Calculated properties

PdTeO3 (P21/m); DFT (LDA); theoretical minimum vertical band gap 0.751 eV
Li2TaBiO6 (R3), W substituting for Ta, 1 in 4; DFT-HSE06 (remark: doubtful: it includes the strain energy of another functional's geometry); substitution energy 2.85 eV
TaWCo4 (P-3m1); EAM (force field); lowest zone-center optical phonon frequency (negative if imaginary) 56.73 1/cm
InAl3As4 (P3m1), neutral Al-on-In antisite, 32-atom cell; DFT-HSE06; theoretical largest energy gap near the Fermi level 2.016 eV; theoretical E_LUMO − E_HOMO 2.016 eV
paramontroseite vanadium dioxide, vanadium-site sodium (Na_{V}), on 1 of 8 sublattice sites; DFT-PBEsol; lattice constant a 9.494 Å; cell length b 2.915 Å; c 4.879 Å; average bond length at the dopant site (6 nearest neighbors) 2.271 Å; atomic volume change ΔΩ/Ω0 7.654 %
NbSnS3Se (P3m1, #156), tin-site lead (PbSn) (next to 6 S), on 1 of 6 sublattice sites; BEEF-vdW; mean density of states in a window of roughly ±0.4 eV centred on EF 0.386 states/eV per atom
ScCuSnSe2Te (Cmcm, #63), tin-site gallium (GaSn), on 1 of 6 sublattice sites; DFT-r2SCAN; lattice constant a 3.927 Å; cell length b 13.81 Å; c 10.70 Å; average bond length at the dopant site (8 nearest neighbors) 3.180 Å; atomic volume change ΔΩ/Ω0 0.535 %
YSc3Al4O12 (Pm); DFT-r2SCAN (remark: doubtful); average electron effective mass 3.59 m0